Simulation summary

At the HSE level, Ag2Au2BiIn2Sb [Amm2, #38] shows a calculated electronic band gap of 0.00 eV.
At the GGA-PBEsol level, CrFe8Ga3 [P-1, #2] (intermediate pair) (remark: doubtful) shows a shortest Cr–Cr distance of 3.460 Å.
At the DFT-LDA level, fluorite-type F2Mg [Fm-3m, #225] shows a mh* (harmonic average over directions) of 1.955 m₀.
At the r2SCAN+SOC level, a neutral H interstitial in NbWMo14 [P4/mmm] (32-atom cell, from the pure elements) (remark: doubtful: it includes the strain energy of another functional's geometry) shows a defect formation energy of 0.54 eV.
According to GGA-PBEsol, AgCu3 [P4/nmm, #129] has a volume per atom of 12.7 Å³/atom.
At the GGA-PBEsol level, a Br-for-Se substitution in Pd3Se2 [R3, #146] (1/14 substitution) shows a substitution energy E_sub of 0.88 eV.
At the GGA-PBEsol level, a Sr-for-Rb substitution in α-N3Rb [I4/mcm, #140] (1/8 substitution) (remark: doubtful) shows a total spin magnetic moment of the cell of 0.235 μ_B and a maximum site-projected spin moment of 0.008 μ_B.
According to HSEsol, Ag2Ga9Mg3 [C2/m, #12] has a N(E) within ~0.4 eV of EF of 0.233 states/eV per atom.